Relaxed structures from a DFT study of an S vacancy near the interface of amorphous HfO2 on monolayer MoS2

They can include metastable forms and reference structures, such as a clean host or a free molecule. Learned potentials proposed many of the starting structures, and made any amorphous part.

A periodic cell (H8Hf46Mo16O96S31, charge -1, net moment 1 μB), relaxed in r2SCAN+rVV10:
197
Lattice="12.6898 0 0 0 10.9897 0 0 0 19.6023" pbc="T T T"
S 1.318 1.392 1.499
S 4.49 1.387 1.466
S 7.686 1.394 1.46
S 2.938 4.13 1.546
S 6.055 4.131 1.506
S 9.284 4.137 1.523
S 12.455 4.14 1.532
S 1.357 6.885 1.532
S 7.659 6.89 1.511
S 10.865 6.882 1.504
S 2.932 9.645 1.5
S 6.083 9.646 1.522
S 12.465 9.65 1.509
S 9.272 9.664 1.528
S 10.866 1.408 1.552
S 4.483 6.902 1.566
Mo 2.91 0.524 3.013
Mo 6.096 0.539 2.999
Mo 7.664 3.219 3.042
Mo 10.874 8.721 3.047
Mo 9.248 0.501 3.073
Mo 12.45 0.476 3.091
Mo 4.51 3.148 3.054
Mo 1.35 3.21 3.093
Mo 10.863 3.24 3.1
Mo 2.931 5.959 3.109
Mo 6.082 5.964 3.08
Mo 9.256 5.98 3.059
Mo 12.454 5.977 3.079
Mo 1.356 8.726 3.07
Mo 7.664 8.728 3.062
Mo 4.506 8.75 3.091
S 1.382 1.388 4.632
S 7.604 1.424 4.623
S 6.073 4.074 4.614
S 9.24 4.153 4.621
S 12.457 4.158 4.644
S 4.521 6.901 4.647
S 7.669 6.898 4.621
S 10.839 6.892 4.602
S 9.266 9.62 4.578
S 12.46 9.615 4.61
S 2.946 9.717 4.619
S 6.074 9.729 4.616
S 10.826 1.394 4.651
S 2.973 4.061 4.653
S 1.353 6.893 4.651
H 8.991 10.124 6.662
H 11.305 7.444 6.898
H 8.988 3.403 7.136
O 2.489 2.049 7.241
O 11.897 10.677 7.281
O 12.047 2.586 7.359
H 6.278 5.432 7.407
O 12.145 7.519 7.371
O 9.14 10.781 7.355
Hf 10.709 1.201 7.518
O 1.579 4.764 7.614
O 6.685 6.303 7.556
O 3.632 6.619 7.632
O 5.318 3.878 7.79
O 4.297 9.791 7.823
O 8.925 2.823 7.916
O 1.895 9.777 7.971
Hf 3.089 0.515 8.311
O 5.16 1.089 8.252
Hf 1.031 2.854 8.344
Hf 3.582 4.726 8.26
O 11.007 4.99 8.347
Hf 12.649 9.293 8.405
O 7.553 8.972 8.478
Hf 6.582 2.591 8.644
Hf 0.091 5.823 8.56
Hf 3.245 8.218 8.636
Hf 5.97 10.21 8.838
O 1.291 7.506 9.069
O 7.488 0.674 9.243
O 1.032 1.109 9.298
Hf 7.19 7.039 9.259
O 10.444 0.727 9.427
O 9.103 6.431 9.421
O 10.698 8.85 9.414
Hf 9.092 10.061 9.395
O 2.972 3.202 9.585
O 7.461 4.41 9.558
Hf 9.595 4.399 9.603
O 5.286 8.082 9.577
O 0.585 4.261 9.909
O 3.689 5.56 10.15
O 3.161 0.18 10.317
O 12.178 6.547 10.441
O 0.435 9.701 10.362
O 5.941 2.538 10.513
O 11.114 3.194 10.577
O 3.049 8.294 10.77
O 8.432 8.539 10.848
O 5.782 10.572 10.774
Hf 10.203 7.354 10.937
O 8.55 2.653 11.002
O 6.493 6.227 11.099
Hf 1.159 0.52 11.189
Hf 0.869 7.93 11.177
Hf 10.302 1.567 11.308
Hf 4.61 6.966 11.301
O 8.868 10.931 11.309
Hf 7.095 1.065 11.418
Hf 2.923 4.008 11.435
O 10.245 5.34 11.38
Hf 6.835 4.162 11.55
Hf 12.189 4.679 11.631
Hf 4.029 10.187 11.851
O 1.5 5.453 11.962
O 1.782 2.306 12.089
O 11.634 8.263 12.128
O 12.039 0.762 12.192
O 4.871 4.265 12.269
O 5.236 8.605 12.483
O 2.069 10.25 12.492
Hf 8.255 9.302 12.758
O 4.537 0.622 13.048
O 6.853 2.439 13.032
O 8.192 4.684 13.026
O 9.278 7.397 12.987
O 1.505 7.895 13.037
O 3.753 6.561 13.144
O 7.134 10.886 13.179
O 9.805 1.7 13.292
O 12.307 3.588 13.364
O 9.952 9.838 13.516
O 2.777 4.037 13.675
O 12.194 6.162 13.652
Hf 1.786 6.083 13.992
Hf 11.179 0.364 14.133
Hf 1.323 2.603 14.136
Hf 11.057 7.948 14.061
O 6.024 5.965 14.186
Hf 8.536 3.024 14.278
Hf 5.033 7.764 14.335
Hf 5.9 0.894 14.448
Hf 4.638 4.482 14.44
Hf 8.059 6.293 14.389
O 7.193 8.324 14.392
Hf 1.604 9.461 14.384
O 12.254 9.596 14.547
O 1.71 0.548 14.662
O 3.557 9.104 14.836
O 4.787 2.514 15.121
O 10.001 6.178 15.131
Hf 11.569 4.789 15.172
O 12.445 1.768 15.338
O 0.939 4.573 15.321
O 1.362 7.543 15.381
O 7.529 1.797 15.534
O 10.189 3.279 15.454
O 7.815 4.537 15.503
O 3.436 5.836 15.474
O 5.711 10.3 15.653
O 10.185 0.543 15.804
O 9.928 8.718 15.871
O 2.264 2.604 16.1
O 11.99 6.56 16.412
O 5.25 7.804 16.361
O 7.859 6.936 16.468
O 5.294 4.516 16.583
Hf 7.089 8.898 16.594
O 1.642 9.685 16.642
Hf 1.282 0.729 16.71
Hf 3.902 9.523 16.846
Hf 11.227 2.098 17.033
Hf 4.235 2.472 17.088
Hf 10.172 7.123 17.109
O 8.082 10.538 17.145
O 11.835 4.097 17.154
O 3.346 0.54 17.281
Hf 1.228 3.996 17.29
Hf 7.209 5.077 17.326
Hf 0.826 7.742 17.25
O 12.077 0.13 17.395
Hf 3.81 6.003 17.447
Hf 10.262 10.195 17.354
Hf 7.75 1.559 17.509
O 1.628 5.936 17.841
O 3.066 7.925 17.79
O 5.802 1.58 17.892
O 11.603 8.479 17.926
O 0.544 2.223 17.998
O 3.253 4.013 18.034
O 7.842 3.442 18.126
O 5.655 9.445 18.128
O 9.754 1.275 18.183
O 9.171 5.668 18.219
O 8.944 8.52 18.24
O 5.679 6.086 18.5
H 5.847 10.288 18.563
H 9.54 4.907 18.684
H 5.836 6.808 19.121
H 8.818 8.383 19.186

A periodic cell (H8Hf46Mo16O96S31, charge +1, net moment 1 μB), relaxed in r2SCAN+rVV10:
197
Lattice="12.6898 0 0 0 10.9897 0 0 0 19.6023" pbc="T T T"
S 1.372 1.329 1.529
S 7.675 1.335 1.495
S 4.511 1.357 1.504
S 6.074 4.106 1.506
S 9.294 4.087 1.528
S 12.486 4.089 1.543
S 10.889 6.837 1.515
S 7.681 6.856 1.526
S 2.946 9.626 1.529
S 6.115 9.624 1.539
S 9.295 9.616 1.55
S 12.49 9.6 1.532
S 10.887 1.351 1.561
S 2.961 4.103 1.553
S 1.382 6.848 1.559
S 4.506 6.869 1.584
Mo 12.474 0.427 3.112
Mo 2.971 0.461 3.073
Mo 6.074 0.467 3.054
Mo 9.267 0.45 3.089
Mo 4.531 3.147 3.062
Mo 1.387 3.161 3.107
Mo 7.669 3.175 3.05
Mo 10.883 3.19 3.1
Mo 2.953 5.925 3.136
Mo 6.109 5.933 3.095
Mo 9.277 5.934 3.065
Mo 12.473 5.927 3.093
Mo 1.378 8.682 3.106
Mo 4.531 8.719 3.108
Mo 7.686 8.687 3.09
Mo 10.896 8.673 3.07
S 1.414 1.339 4.642
S 7.623 1.373 4.623
S 10.85 1.356 4.649
S 6.093 4.051 4.619
S 9.26 4.103 4.623
S 10.858 6.835 4.615
S 7.7 6.851 4.636
S 9.296 9.578 4.601
S 12.472 9.574 4.634
S 6.091 9.668 4.649
S 2.994 4.028 4.662
S 12.475 4.101 4.652
S 1.363 6.842 4.668
S 4.549 6.867 4.667
S 2.977 9.656 4.651
H 9.043 10.114 6.701
H 11.159 7.443 7.095
O 2.459 2.035 7.186
H 9.032 3.421 7.157
O 11.865 10.665 7.241
O 12.053 2.581 7.301
O 9.122 10.825 7.347
H 6.282 5.443 7.429
O 12.083 7.525 7.364
O 6.698 6.319 7.527
Hf 10.71 1.209 7.569
O 1.577 4.776 7.582
O 3.619 6.643 7.597
O 5.31 3.897 7.763
O 4.287 9.81 7.8
O 8.947 2.813 7.912
O 1.881 9.794 7.935
O 5.148 1.105 8.236
Hf 3.077 0.528 8.304
Hf 1.023 2.866 8.323
Hf 3.579 4.75 8.259
O 10.996 4.997 8.326
Hf 12.635 9.301 8.399
O 7.547 8.993 8.463
Hf 6.568 2.603 8.65
Hf 0.082 5.831 8.556
Hf 3.234 8.236 8.621
Hf 5.958 10.225 8.837
O 1.273 7.529 9.033
O 7.48 0.692 9.239
Hf 7.186 7.057 9.249
O 1.015 1.123 9.278
O 9.096 6.445 9.413
O 10.682 8.858 9.395
Hf 9.078 10.073 9.409
O 10.47 0.714 9.455
O 2.957 3.207 9.549
O 7.457 4.415 9.541
Hf 9.59 4.413 9.605
O 5.276 8.1 9.557
O 0.569 4.27 9.88
O 3.685 5.566 10.137
O 3.144 0.187 10.304
O 0.422 9.716 10.345
O 12.176 6.558 10.432
O 5.925 2.555 10.51
O 11.108 3.201 10.568
O 3.035 8.299 10.75
O 8.423 8.553 10.841
O 5.769 10.589 10.768
Hf 10.197 7.364 10.935
O 8.541 2.669 11.005
O 6.482 6.24 11.079
Hf 1.142 0.533 11.179
Hf 0.861 7.946 11.166
Hf 10.294 1.585 11.327
Hf 4.599 6.983 11.292
O 8.858 10.948 11.311
Hf 7.083 1.081 11.422
Hf 2.924 4.003 11.425
O 10.242 5.35 11.372
Hf 6.83 4.18 11.545
Hf 12.187 4.685 11.626
Hf 4.018 10.205 11.848
O 1.501 5.444 11.945
O 1.773 2.317 12.073
O 11.626 8.279 12.119
O 12.033 0.773 12.202
O 4.866 4.279 12.262
O 5.221 8.617 12.474
O 2.053 10.26 12.478
Hf 8.252 9.317 12.757
O 4.525 0.644 13.038
O 6.843 2.455 13.032
O 8.183 4.7 13.025
O 9.271 7.412 12.982
O 1.495 7.901 13.023
O 3.747 6.57 13.136
O 7.121 10.897 13.175
O 9.798 1.71 13.304
O 12.298 3.59 13.357
O 9.947 9.85 13.522
O 12.187 6.164 13.63
O 2.776 4.038 13.664
Hf 1.783 6.088 13.976
Hf 11.175 0.372 14.142
Hf 1.319 2.61 14.13
Hf 11.057 7.956 14.053
O 6.016 5.976 14.189
Hf 8.53 3.042 14.276
Hf 5.023 7.773 14.326
Hf 5.888 0.911 14.44
Hf 4.634 4.487 14.429
Hf 8.051 6.308 14.385
O 7.183 8.342 14.388
Hf 1.599 9.471 14.373
O 12.249 9.602 14.556
O 1.704 0.559 14.66
O 3.557 9.126 14.826
O 4.786 2.529 15.129
O 9.992 6.189 15.125
Hf 11.564 4.799 15.157
O 12.444 1.78 15.348
O 0.933 4.581 15.309
O 1.38 7.55 15.368
O 7.519 1.812 15.529
O 10.182 3.292 15.46
O 7.811 4.552 15.51
O 3.43 5.835 15.468
O 5.709 10.328 15.664
O 10.179 0.56 15.819
O 9.914 8.739 15.88
O 2.264 2.615 16.101
O 11.986 6.591 16.375
O 5.245 7.823 16.358
O 7.849 6.957 16.472
O 5.288 4.528 16.605
Hf 7.085 8.925 16.573
O 1.641 9.696 16.637
Hf 1.277 0.741 16.709
Hf 3.894 9.536 16.837
Hf 11.223 2.117 17.035
Hf 4.232 2.483 17.091
Hf 10.167 7.132 17.096
O 11.831 4.121 17.153
Hf 0.823 7.754 17.229
O 8.077 10.555 17.179
O 3.341 0.552 17.296
Hf 1.224 4.01 17.278
Hf 7.194 5.098 17.321
O 12.072 0.146 17.416
Hf 3.803 6.013 17.434
Hf 10.26 10.205 17.355
Hf 7.748 1.584 17.494
O 1.619 5.95 17.844
O 3.069 7.939 17.804
O 5.803 1.592 17.919
O 11.606 8.479 17.936
O 0.544 2.242 18.012
O 3.247 4.023 18.052
O 5.653 9.468 18.139
O 9.746 1.311 18.205
O 7.816 3.467 18.154
O 9.173 5.686 18.235
O 8.954 8.527 18.256
O 5.67 6.147 18.52
H 5.847 10.354 18.484
H 9.553 4.874 18.59
H 5.828 7.017 18.909
H 8.835 8.321 19.188

A periodic cell (H8Hf46Mo16O96S31, charge +2), relaxed in r2SCAN+rVV10:
197
Lattice="12.6898 0 0 0 10.9897 0 0 0 19.6023" pbc="T T T"
S 1.407 1.309 1.545
S 4.54 1.337 1.509
S 7.703 1.315 1.503
S 6.1 4.087 1.517
S 9.32 4.07 1.536
S 7.707 6.837 1.541
S 10.92 6.82 1.531
S 10.917 1.33 1.571
S 2.993 4.084 1.569
S 12.52 4.07 1.557
S 1.415 6.827 1.583
S 4.536 6.847 1.603
S 2.976 9.605 1.551
S 6.143 9.601 1.552
S 9.327 9.593 1.562
S 12.523 9.578 1.552
Mo 3.009 0.446 3.09
Mo 6.101 0.447 3.062
Mo 9.296 0.43 3.095
Mo 12.504 0.41 3.126
Mo 1.417 3.14 3.122
Mo 4.559 3.12 3.075
Mo 7.695 3.157 3.056
Mo 10.91 3.173 3.105
Mo 6.138 5.912 3.109
Mo 9.305 5.915 3.073
Mo 12.499 5.905 3.109
Mo 1.408 8.66 3.129
Mo 4.559 8.696 3.126
Mo 7.715 8.67 3.103
Mo 10.925 8.655 3.086
Mo 2.985 5.904 3.157
S 10.877 1.341 4.649
S 7.652 1.355 4.625
S 6.123 4.026 4.626
S 9.288 4.082 4.628
S 7.729 6.831 4.644
S 10.884 6.813 4.624
S 9.325 9.564 4.609
S 12.499 9.56 4.646
S 1.454 1.324 4.653
S 3.024 4 4.674
S 12.499 4.078 4.66
S 1.391 6.817 4.682
S 4.583 6.842 4.683
S 3.011 9.637 4.664
S 6.121 9.652 4.657
H 9.059 10.112 6.713
H 11.117 7.449 7.143
O 2.439 2.04 7.161
H 9.042 3.429 7.162
O 11.844 10.665 7.22
O 12.041 2.586 7.281
O 9.107 10.841 7.341
H 6.279 5.449 7.428
O 12.055 7.532 7.354
O 6.7 6.324 7.515
Hf 10.697 1.216 7.58
O 1.563 4.786 7.57
O 3.605 6.655 7.578
O 5.298 3.907 7.753
O 4.274 9.821 7.793
O 8.95 2.812 7.909
O 1.867 9.805 7.919
O 5.133 1.115 8.229
Hf 3.064 0.535 8.299
Hf 1.004 2.877 8.318
Hf 3.569 4.763 8.25
O 10.983 5.005 8.318
Hf 12.621 9.309 8.392
O 7.538 9.002 8.458
Hf 6.555 2.608 8.648
Hf 0.071 5.843 8.551
Hf 3.221 8.247 8.611
Hf 5.947 10.234 8.832
O 1.257 7.543 9.017
O 7.469 0.701 9.235
Hf 7.177 7.069 9.244
O 0.999 1.131 9.265
O 9.086 6.45 9.409
O 10.67 8.862 9.386
Hf 9.066 10.079 9.411
O 10.471 0.711 9.46
O 2.935 3.209 9.525
O 7.449 4.415 9.533
O 5.264 8.106 9.545
Hf 9.579 4.418 9.606
O 0.552 4.276 9.866
O 3.676 5.566 10.127
O 3.13 0.193 10.295
O 0.407 9.727 10.335
O 12.17 6.565 10.428
O 5.912 2.563 10.507
O 11.101 3.204 10.562
O 3.022 8.303 10.738
O 8.413 8.559 10.836
O 5.757 10.598 10.762
Hf 10.188 7.37 10.934
O 8.532 2.677 11.004
O 6.47 6.246 11.067
Hf 1.128 0.54 11.171
Hf 0.85 7.96 11.16
Hf 10.284 1.591 11.331
Hf 4.587 6.99 11.284
O 8.848 10.956 11.309
Hf 7.071 1.087 11.42
Hf 2.919 4.001 11.423
O 10.234 5.355 11.368
Hf 6.82 4.188 11.542
Hf 12.179 4.69 11.626
Hf 4.008 10.213 11.844
O 1.497 5.437 11.937
O 1.763 2.323 12.062
O 11.616 8.289 12.115
O 12.024 0.778 12.205
O 4.857 4.285 12.258
O 5.208 8.623 12.465
O 2.039 10.264 12.468
Hf 8.243 9.323 12.757
O 4.514 0.653 13.034
O 6.833 2.462 13.029
O 8.172 4.707 13.023
O 9.263 7.417 12.978
O 1.486 7.904 13.016
O 3.74 6.575 13.131
O 7.109 10.902 13.171
O 9.788 1.715 13.306
O 12.288 3.593 13.354
O 9.937 9.856 13.526
O 12.178 6.167 13.619
O 2.77 4.039 13.657
Hf 1.778 6.091 13.969
Hf 11.168 0.376 14.143
Hf 1.31 2.615 14.124
Hf 11.05 7.962 14.05
O 6.008 5.981 14.188
Hf 8.52 3.048 14.274
Hf 5.016 7.779 14.319
Hf 5.878 0.917 14.436
Hf 4.628 4.491 14.426
Hf 8.042 6.313 14.382
O 7.174 8.348 14.385
Hf 1.593 9.475 14.366
O 12.242 9.606 14.556
O 1.695 0.565 14.654
O 3.551 9.136 14.82
O 4.78 2.536 15.13
O 9.983 6.196 15.123
Hf 11.557 4.805 15.15
O 12.436 1.785 15.348
O 0.925 4.586 15.303
O 1.378 7.554 15.362
O 7.511 1.816 15.528
O 10.175 3.297 15.46
O 7.805 4.558 15.512
O 3.422 5.835 15.465
O 5.704 10.337 15.667
O 10.172 0.569 15.827
O 9.902 8.749 15.886
O 2.257 2.621 16.1
O 11.977 6.606 16.364
O 5.237 7.829 16.354
O 7.841 6.964 16.474
O 5.281 4.534 16.61
Hf 7.079 8.934 16.568
O 1.636 9.702 16.631
Hf 1.274 0.746 16.705
Hf 3.888 9.541 16.833
Hf 11.217 2.126 17.034
Hf 4.225 2.49 17.091
Hf 10.156 7.135 17.092
O 11.824 4.13 17.151
Hf 0.819 7.761 17.221
O 8.072 10.561 17.19
O 3.335 0.558 17.296
Hf 1.217 4.017 17.274
Hf 7.183 5.106 17.321
O 12.065 0.152 17.415
Hf 3.796 6.018 17.429
Hf 10.25 10.208 17.36
Hf 7.741 1.592 17.492
O 1.61 5.957 17.841
O 3.062 7.945 17.804
O 5.798 1.601 17.925
O 11.6 8.483 17.94
O 0.534 2.248 18.011
O 3.238 4.029 18.056
O 5.647 9.469 18.142
O 9.742 1.319 18.215
O 7.809 3.475 18.16
O 9.166 5.696 18.246
O 8.95 8.529 18.264
O 5.662 6.167 18.526
H 5.843 10.358 18.479
H 9.546 4.871 18.573
H 5.817 7.06 18.861
H 8.827 8.294 19.188

A periodic cell (H8Hf46Mo16O96S31, charge +3, net moment 1 μB), relaxed in r2SCAN+rVV10:
197
Lattice="12.6898 0 0 0 10.9897 0 0 0 19.6023" pbc="T T T"
S 1.362 1.358 1.523
S 4.501 1.385 1.49
S 7.663 1.364 1.495
S 2.951 4.133 1.546
S 6.061 4.133 1.503
S 9.276 4.117 1.53
S 12.473 4.119 1.542
S 7.667 6.885 1.527
S 10.874 6.868 1.516
S 9.281 9.647 1.547
S 12.477 9.627 1.532
S 2.933 9.654 1.525
S 6.102 9.654 1.535
S 10.87 1.382 1.564
S 1.369 6.877 1.561
S 4.495 6.895 1.58
Mo 6.058 0.496 3.049
Mo 7.653 3.205 3.048
Mo 2.965 0.493 3.065
Mo 9.254 0.481 3.088
Mo 12.46 0.459 3.106
Mo 1.375 3.189 3.099
Mo 4.516 3.17 3.055
Mo 10.866 3.223 3.095
Mo 2.941 5.953 3.133
Mo 6.095 5.961 3.091
Mo 9.262 5.963 3.062
Mo 12.456 5.956 3.09
Mo 1.365 8.71 3.105
Mo 4.515 8.745 3.102
Mo 7.671 8.718 3.086
Mo 10.88 8.704 3.067
S 1.41 1.371 4.628
S 7.608 1.402 4.615
S 10.842 1.392 4.646
S 6.076 4.077 4.61
S 9.245 4.132 4.621
S 12.462 4.129 4.644
S 7.684 6.881 4.627
S 10.843 6.865 4.609
S 9.28 9.61 4.593
S 12.457 9.608 4.625
S 2.967 9.687 4.639
S 6.075 9.699 4.638
S 2.981 4.05 4.651
S 1.35 6.869 4.659
S 4.536 6.893 4.659
H 9.054 10.159 6.681
H 11.119 7.47 7.12
O 2.436 2.027 7.169
H 8.985 3.459 7.219
O 11.916 10.763 7.24
O 9.143 10.851 7.345
H 6.308 5.434 7.429
O 12.051 7.532 7.363
O 11.931 2.781 7.457
O 6.739 6.303 7.532
Hf 10.7 1.254 7.596
O 1.6 4.8 7.578
O 3.643 6.632 7.593
O 5.321 3.889 7.772
O 4.3 9.808 7.777
O 1.888 9.785 7.915
O 8.9 2.827 7.953
O 5.15 1.099 8.23
Hf 3.08 0.519 8.286
Hf 1.034 2.877 8.345
Hf 3.606 4.752 8.277
O 10.889 5.012 8.265
O 7.57 8.974 8.448
Hf 12.631 9.336 8.374
Hf 0.15 5.873 8.533
Hf 3.259 8.239 8.594
Hf 6.558 2.578 8.659
Hf 5.974 10.204 8.819
O 1.287 7.512 8.997
O 7.482 0.676 9.235
O 0.99 1.124 9.264
O 9.19 6.384 9.338
Hf 7.223 7.03 9.259
O 10.697 8.863 9.371
Hf 9.084 10.061 9.395
O 10.47 0.709 9.457
O 2.894 3.222 9.55
O 5.308 8.083 9.526
O 7.435 4.448 9.592
Hf 9.505 4.329 9.725
O 0.474 4.3 9.81
O 3.745 5.525 10.158
O 3.14 0.192 10.285
O 0.429 9.715 10.313
O 12.183 6.561 10.403
O 5.925 2.541 10.52
O 11.098 3.181 10.587
O 3.043 8.294 10.705
O 5.771 10.57 10.749
O 8.444 8.504 10.811
Hf 10.229 7.36 10.93
O 8.557 2.671 10.977
O 6.498 6.252 11.105
Hf 1.148 0.532 11.169
Hf 0.865 7.957 11.152
Hf 10.31 1.546 11.347
Hf 4.613 7.005 11.277
O 8.858 10.922 11.302
Hf 7.078 1.053 11.421
O 10.241 5.346 11.386
Hf 2.967 3.977 11.465
Hf 6.803 4.168 11.592
Hf 12.189 4.679 11.638
Hf 4.024 10.219 11.845
O 1.512 5.384 11.919
O 1.782 2.305 12.065
O 11.637 8.273 12.107
O 12.041 0.746 12.205
O 4.88 4.226 12.309
O 5.207 8.623 12.472
O 2.052 10.237 12.454
Hf 8.258 9.287 12.749
O 4.547 0.664 13.012
O 6.871 2.428 13.027
O 8.192 4.676 13.027
O 9.285 7.393 12.974
O 1.503 7.875 12.998
O 3.753 6.548 13.106
O 7.121 10.866 13.165
O 9.796 1.682 13.306
O 12.298 3.564 13.348
O 9.948 9.827 13.524
O 12.187 6.134 13.591
O 2.785 4.017 13.676
Hf 1.797 6.068 13.962
Hf 1.322 2.59 14.13
Hf 11.061 7.932 14.06
Hf 11.181 0.345 14.152
O 6.019 5.949 14.188
Hf 8.537 3.021 14.291
Hf 5.022 7.748 14.318
Hf 5.902 0.893 14.44
Hf 8.052 6.29 14.382
O 7.184 8.318 14.372
Hf 1.608 9.45 14.359
Hf 4.643 4.463 14.466
O 12.256 9.578 14.55
O 1.705 0.54 14.647
O 3.566 9.118 14.814
O 4.797 2.5 15.147
Hf 11.57 4.782 15.143
O 9.991 6.165 15.116
O 12.445 1.758 15.347
O 0.937 4.567 15.3
O 1.397 7.531 15.346
O 7.525 1.787 15.536
O 10.193 3.271 15.46
O 7.809 4.533 15.514
O 3.44 5.835 15.46
O 5.719 10.316 15.665
O 10.183 0.542 15.83
O 9.915 8.722 15.883
O 2.264 2.595 16.1
O 11.986 6.607 16.322
O 5.249 7.809 16.346
O 7.854 6.941 16.468
O 5.285 4.514 16.614
Hf 7.09 8.91 16.565
O 1.645 9.677 16.619
Hf 1.284 0.721 16.702
Hf 3.901 9.516 16.83
Hf 11.227 2.106 17.036
Hf 4.231 2.455 17.105
O 11.833 4.119 17.146
Hf 10.168 7.107 17.089
Hf 0.83 7.741 17.209
O 8.085 10.535 17.193
O 3.341 0.531 17.3
Hf 1.224 3.995 17.273
Hf 7.194 5.086 17.325
O 12.074 0.125 17.408
Hf 3.803 5.997 17.434
Hf 10.257 10.18 17.366
Hf 7.748 1.565 17.505
O 1.614 5.937 17.83
O 3.071 7.924 17.799
O 5.806 1.572 17.938
O 11.614 8.452 17.937
O 0.534 2.224 18.005
O 3.243 4.006 18.053
O 5.661 9.438 18.136
O 9.754 1.294 18.216
O 7.817 3.452 18.159
O 9.173 5.671 18.242
O 8.968 8.502 18.263
O 5.668 6.15 18.523
H 5.858 10.324 18.483
H 9.553 4.849 18.574
H 5.824 7.042 18.861
H 8.839 8.26 19.184
